Calculated properties

Task: estimate the r2SCAN+SOC result for ordered Mg₀.₅Hg₀.₅Te (I-42d, No. 122) (1 GPa).
Answer: calculated Eg (direct) 1.097 eV